Simulation summary

Compound	Space group	System	Method	Remark	Energy of substitution [eV]
V4AlS8	F-43m	Br substituting for S (4-fold site), 1 in 16	r2SCAN+D3(BJ)	-	-1.3
AlIrV$_6$	Pm$\bar{3}$, no. 200	Ru-for-Ir substitution, 1-in-4 replacement	r2SCAN+SOC	-	1.0
Ga$_2$PSb	I$\bar{4}$2d, no. 122	S-for-P substitution, 1-in-10 replacement	GGA-PBEsol	-	0.4
FeCaPN	P4/nmm, no. 129	Zr-for-Ca substitution, 1-in-8 replacement	HSE	-	-0.4
Pt$_3$Ru$_2$	R$\bar{3}$m, no. 166	Au-for-Pt substitution (next to 12 Pt), 1-in-21 replacement	r2SCAN+SOC	doubtful: it includes the strain energy of another functional's geometry	0.3
K$_4$Cu$_2$SbBi	Amm2, no. 38	Sn-for-Sb substitution, 1-in-4 replacement	mBEEF	doubtful: it includes the strain energy of another functional's geometry	1.5
TiZrSe$_4$	P2/m, no. 10	W-for-Ti substitution, 1-in-4 replacement	HSE	doubtful: it includes the strain energy of another functional's geometry	3.9
Zr$_2$N$_2$Te	P$\bar{3}$m1, no. 164	Hf-for-Zr substitution, 1-in-12 replacement	r²SCAN	-	0.1